DFT results

1. Cd2SSe [P3m1, No. 156]: PBEsol0 theoretical VBM–CBM gap 2.25 eV